{"formula": "the reaction cyclo[CCCHCHCH]* → CCHCHCHC* on Al/Sc-terminated Al3Sc(111)", "xc": "rev-vdW-DF2", "remark": "not checked against measurements", "reaction energy E_rxn, non-interacting separate adsorbates [eV]": 0.82}
{"formula": "mixed H/Cl-terminated Si(110), made from the one-H-per-top-Si-atom surface by replacing 0.8 H per nm² with Cl", "case": "reaction H(surface) + 1/2 Cl2(g) → Cl(surface) + 1/2 H2(g), 1.25 nm² surface cell", "xc": "r2SCAN+rVV10", "remark": "this method missed its lab check on metals", "cumulative average reaction energy up to this coverage, starting from zero [eV]": -1.80}
{"formula": "the reaction Rh(CH3CH(CH2)CH3)Cl2* + H* → RhCl2* + CH3CH(CH3)CH3* on Al/Rh-terminated RhAl(110)", "xc": "optB88-vdW//rev-vdW-DF2", "remark": "this method puts whole depositions too far uphill", "reaction energy E_rxn, non-interacting separate adsorbates [eV]": -0.63}
{"formula": "amorphous InGaZnO4 (cooled at 3 K/ps)", "case": "O atom (bonded to 1 In and 2 Ga; 2.78 Å from the defect) at an O vacancy holding one H (charge -1; as H on metal; the missing O was bonded to 1 Ga and 2 Zn; nearest metals Ga at 1.8 Å, Zn at 2.0 Å, Zn at 2.7 Å, Ga at 3.0 Å and Ga at 3.3 Å)", "xc": "HSE06 on r2SCAN geometries", "remark": "such values missed their lab check; a learned potential made the glass; metals trap two of the electrons, and in HSE06 such forms are almost never as stable as charge +1; includes a lasting rearrangement of the glass", "C_Q(¹⁷O) [MHz]": 4.74}
{"formula": "reaction Ti(CH3CH(CH3)O)* + H* → Ti* + CH3CH(CH3)OH* on Si-terminated C54-TiSi2(111)", "xc": "rev-vdW-DF2", "remark": "this method puts whole depositions too far uphill", "reaction energy E_rxn, non-interacting separate adsorbates [eV]": 1.78}
{"formula": "dried amorphous SiO2, with strained, exposed Si and 1.4 free OH per nm²", "case": "C atom (bonded to 3 H and Si; one of 3 alike) of intact adsorbed SiMe3(OMe), coverage 0.69 per nm²", "xc": "PBEsol ΔSCF on r2SCAN+rVV10 geometries", "remark": "its lab check passed, but had no case like this; one small patch, and a learned potential made the glass; the surface is metastable, as it has a lower form", "C 1s binding energy (referenced to the vacuum level of the adsorbate-free surface, calibrated to one measured line) [eV]": 290.65}
{"formula": "α-Al2O3", "sg": "R-3c", "case": "Al-site Ge, q = 0, S = 1/2, approximately C3 symmetry", "xc": "PBEsol on HSE06 geometries", "remark": "this charge is never the stable one", "sum of Al atomic spin populations [electrons]": 0.03, "sum of Ge atomic spin populations [electrons]": 0.36, "sum of O atomic spin populations [electrons]": 0.61}
{"formula": "Cl at the Rh(111)/β-Si3N4(0001) coincidence interface", "case": "solute on an Rh site 0.7 Å from the interface, one per 1.56 nm², 25:3 cell match, 30° rotation, Si3N4 strain 2% and 2%", "xc": "DFT-r2SCAN", "remark": "not checked against measurements; an idealized interface, with no sites tried inside the Si3N4", "E_seg relative to a substitutional site in bulk Rh (negative if bound) [eV]": -1.31}
{"formula": "baddeleyite-type HfO2", "case": "C–C complex (C_O–C_O), charge +2, at a 3-fold site of O, C1 symmetry, local vibrational mode: the only one, mainly a stretch of C-C", "xc": "HSE06 at r2SCAN's lattice", "remark": "its lab check passed, but had no case like this", "harmonic frequency [cm-1]": 1965}
{"formula": "Br in place of one Ni atom in the top plane of the ferromagnetic Ni(111) surface", "case": "off-site relaxation of Br", "xc": "r2SCAN+rVV10 on rescaled rev-vdW-DF2 geometries", "remark": "the same calculation in rev-vdW-DF2 missed its lab check on pure metals", "formation energy of substitutional Br on the Ni site, with μ_Br from gas-phase HBr − ½ H2 and μ_Ni from ferromagnetic bulk Ni [eV]": -0.74, "solute segregation energy (zero at the corresponding site 4.0 Å deep, negative where this site is more stable) [eV]": -3.86}
{"formula": "single Cu adatom on Ta(110) with 0.25 ML Ge substituted into the top layer", "xc": "transition-state theory on r2SCAN+rVV10", "remark": "not checked against measurements; a lower site may have been missed; the clean slab's structure differs between functionals; the added element's arrangement is assumed", "single-path hopping rate in the most favorable direction at 25 °C [s⁻¹]": 9400, "single-path hopping rate in the most favorable direction at 100 °C [s⁻¹]": 500000, "single-path hopping rate in the most favorable direction at 250 °C [s⁻¹]": 4.7e+07, "single-path hopping rate in the most favorable direction at 400 °C [s⁻¹]": 5.8e+08}
{"formula": "a Ge dangling bond (backed by three Ge) with added H near the interface of HfO2 on Ge(001)", "case": "0.6 Å into the Ge from interface 2, the lower (001) face of Ge against HfO2", "xc": "DFT-r2SCAN", "remark": "one site in one model; this method missed its lab check", "Ge–H bond length in charge state 0 [Å]": 1.542, "harmonic Ge–H stretching wavenumber in charge state 0 [cm-1]": 2021, "anharmonic Ge-H stretch wavenumber, charge state 0 [cm-1]": 1945, "harmonic Ge-D stretch wavenumber at charge state 0 [cm-1]": 1439, "ν_anh(Ge-D), charge 0 [cm-1]": 1400}
{"formula": "Mo(C6H6)2 adsorbed on Mo(110) already carrying 11.4 O adatoms per square nanometre", "case": "surface cell area 1.75 nm²", "xc": "rev-vdW-DF2", "remark": "this method missed its lab check on clean surfaces; includes a transfer of charge that depends on the cell, and is probably overstated; the layer has a lower arrangement that the search missed", "binding energy to the surface (negative if bound) [eV]": -1.84}
{"formula": "the aqueous cleavage of the Si-N bond of Si(NH2)-NH at a corner of the cage Si4(NH)6, whose other corners bear H (a cluster model of silicon nitride) by HF", "case": "3 further explicit waters, etchant at 1 mol/L, direct path with no adduct", "xc": "ωB97M-V/C-PCM//B3LYP-D4", "remark": "this method missed its lab check; ωB97M-V's Si-N barriers are far below those from measured etch rates", "Gibbs free energy barrier at 25 °C (largest rise from the reactants or any preceding minimum) [kJ mol⁻¹]": 29.3, "log10 of the pseudo-first-order Eyring rate constant per bond in s⁻¹ at 25 °C and 1 mol/L etchant": 7.7}
{"formula": "monoclinic (P21/c) Hf0.75Zr0.25O2", "case": "stress-free, one quasi-random Hf24Zr8O64 cell", "xc": "DFT-PBEsol", "remark": "not checked against measurements", "E − E_Pca2_1 [meV per formula unit]": -58.6}
{"formula": "RhCl(CO)2(a) → Rh(CO)2(a) + Cl(a) on the Rh(111) surface with a preadsorbed boron density of 23.8 atoms/nm²", "case": "surface cell area 1.01 nm²", "xc": "rev-vdW-DF2", "remark": "the layer has a lower arrangement that the search missed; the barrier may be too high, as the path starts above the reactants' lowest state; the saddle has no imaginary mode on a rigid slab; the surface itself rearranges; the layer rearranges into a lower form than its reference", "transition-state Rh–Cl bond length for the bond being broken [Å]": 3.00, "total net Bader charge of the adsorbed species in the TS geometry [e]": -0.69, "ZPVE correction to the forward barrier height [eV]": 0.01}
{"formula": "substitutional Ru on the Ni sublattice at the Σ9 (221)/[1-10] STGB in CsCl-type NiAl", "case": "substitutional at the most open Ni site, one solute per 0.74 nm²", "xc": "DFT-r2SCAN", "remark": "not checked against measurements", "E_seg relative to a substitutional site in bulk NiAl (negative if bound) [eV]": 0.26}
{"formula": "Si dangling bond with two C back-bonds and one N back-bond near the nitridated SiO2/4H-SiC(11-20) interface", "case": "interface 1, depth 0.7 Å on the 4H-SiC side", "xc": "HISS", "remark": "one site in one model; shallow levels aren't counted", "stable charge state at the VBM of 4H-SiC [e]": 1, "stable charge state at the CBM of 4H-SiC [e]": -1}
{"formula": "CH3CH(C)NC(CH3)NCH(CH)CH3(ads) → CH3CH(C)NC(CH3)N(ads) + CH3CHCH(ads) on Co(0001)", "xc": "harmonic transition-state theory on RPBE//rev-vdW-DF2", "log10 of the forward rate constant in s⁻¹ at 200 °C": 1.8, "log10 of the forward rate constant in s⁻¹ at 300 °C": 3.8, "log10 of the forward rate constant in s⁻¹ at 400 °C": 5.2, "lg(k_rev/s⁻¹) at 300 °C, site-normalised, unit coverages": -3.7}
{"formula": "single interstitial Zn atom in a-TiO2", "case": "charge: +2, configurational average over supercells", "xc": "r2SCAN+rVV10 on r2SCAN geometries", "remark": "not checked against measurements; a learned potential made the glass", "ΔE‡ for 10 Å migration from the lowest-energy site [eV]": 2.01}
{"formula": "the reaction Mo((CH3)3CN)2(N(CH3)2)* → Mo((CH3)3CN)(N(CH3)2)* + (CH3)3CN* on Si-terminated tetragonal MoSi2(112)", "xc": "r2SCAN+rVV10//rev-vdW-DF2", "remark": "the same calculation in rev-vdW-DF2 missed its lab check; a lower path, on which other bonds change too, may exist", "intrinsic activation energy of the surface step, from the adsorbed reactant [eV]": 1.23}
{"formula": "TiO2(101) (anatase, clean surface)", "case": "Cl atom (in Cl2Hf; bonded to Hf, and to Ti of the surface) of the adsorbed product of the step HfCl3* → HfCl2* + Cl* (earlier: HfCl4 dissociates at its bond to Cl), at a coverage of 0.86/nm²", "xc": "r2SCAN ΔSCF on r2SCAN+rVV10 geometries", "remark": "its lab check passed, but had no case like this; the product may have lower forms", "Cl 2p3/2 binding energy (referenced to the vacuum level of the adsorbate-free surface, calibrated to one measured line) [eV]": 204.25}
{"formula": "the gas-phase ion-pair formation e⁻ + GaH(OiPr) → GaH⁻ + OiPr⁺ (rearranged) + e⁻", "xc": "r2SCAN-D4//ωB97X-D3(BJ)", "remark": "not checked against measurements", "thermodynamic threshold energy at 0 K [eV]": 7.87}
{"formula": "Ru2Al3", "sg": "I4/mmm", "case": "Al vacancy", "xc": "DFT-r2SCAN", "remark": "not checked against measurements; a lower path may exist; uses lower magnetic states in which it wasn't relaxed", "migration volume ΔV_m along [001] [Å^3]": 7.4, "attempt frequency ν* along the c axis (Vineyard) [THz]": 2.0, "absolute value of the imaginary vibrational frequency at the transition state for the jump along the c axis [THz]": 4.9}